Computed values

We ran r²SCAN on a Ga atom (bonded to 4 O; 3.73 Å from the defect) at an O vacancy holding one H (charge -1; as H on metal; the missing O was bonded to 2 In and 2 Zn; nearest metals In at 1.5 Å, In at 2.1 Å, Zn at 2.5 Å, Zn at 2.6 Å and Ga at 3.9 Å) in low-density a-InGaZnO4 model with ρ = 5.24 g·cm⁻³ (remark: such values missed their lab check; a learned potential made the glass; metals trap two of the electrons, and in HSE06 such forms are almost never as stable as charge +1) and found that its nuclear quadrupole coupling constant C_Q of ⁷¹Ga is 14.1 MHz and its asymmetry η_Q of the quadrupole coupling tensor is 0.31.